Calculated properties

rhombohedral Sc2(CN2)3 [R-3c, rhombohedral] was studied in r²SCAN, where its electronic contribution to the dielectric constant equals 4.32, its min. optical phonon freq. equals 74 cm^-1, its frequency of the highest optical mode at the Γ point (LO–TO splitting included) equals 2279 cm^-1 and its inverse effective dielectric constant (1/ε∞ − 1/ε_0) equals 0.142.
Within HSE06, orthorhombic Ti2PoO6 [Pbcn, orthorhombic] is found to have an electronic contribution to the dielectric constant of 6.33, a lowest zone-centre optical mode frequency of 35 cm^-1 and a frequency of the highest optical mode at the Γ point (LO–TO splitting included) of 871 cm^-1.
Within HSE06, on the structure from r2SCAN+U, rhombohedral NpWO6 [R-3, rhombohedral] is found to have an electronic contribution to the dielectric constant of 6.14.
Within r2SCANh, cubic BaZrO3 [Pm-3m, cubic] is found to have an electronic contribution to the dielectric constant of 4.28, a lowest zone-centre optical mode frequency of 28 cm^-1 and a frequency of the highest optical mode at the Γ point (LO–TO splitting included) of 811 cm^-1.
Within r2SCANh, monoclinic Hg5Zn7S12 [C2, monoclinic] is found to have an electronic contribution to the dielectric constant of 6.22, a lowest zone-centre optical mode frequency of 31 cm^-1 and a frequency of the highest optical mode at the Γ point (LO–TO splitting included) of 336 cm^-1.
post-aragonite BaCO3 was studied in HSE06, where its electronic contribution to the dielectric constant equals 2.93, its lowest zone-centre optical mode frequency equals 45 cm^-1 and its frequency of the highest optical mode at the Γ point (LO–TO splitting included) equals 1578 cm^-1.
orthorhombic NiTa2O6 [Pbcn, orthorhombic] was studied in HSE06, on the structure from r2SCAN+U, where its electronic contribution to the dielectric constant equals 4.84.
orthorhombic Li2BeF4 [Cmcm, orthorhombic] was studied in r²SCAN, where its electronic contribution to the dielectric constant equals 1.92, its min. optical phonon freq. equals 103 cm^-1, its frequency of the highest optical mode at the Γ point (LO–TO splitting included) equals 973 cm^-1 and its inverse effective dielectric constant (1/ε∞ − 1/ε_0) equals 0.392.
Within PBE0, rhombohedral Ca2Ti3O8 [R-3m, rhombohedral] is found to have an electronic contribution to the dielectric constant of 4.13, a lowest zone-centre optical mode frequency of -115 cm^-1 and a frequency of the highest optical mode at the Γ point (LO–TO splitting included) of 738 cm^-1.
Within r²SCAN, orthorhombic CuMg2AlS4 [Pmn21, orthorhombic] is found to have an electronic contribution to the dielectric constant of 4.71, a lowest zone-centre optical mode frequency of 65 cm^-1 and a frequency of the highest optical mode at the Γ point (LO–TO splitting included) of 480 cm^-1.
hexagonal Gd2Si3O9 [P63/mcm, hexagonal] was studied in HSE06, on the structure from r2SCAN, where its electronic contribution to the dielectric constant equals 2.82.
Within r²SCAN, orthorhombic BaCdGeS4 [Ama2, orthorhombic] is found to have an electronic contribution to the dielectric constant of 4.82.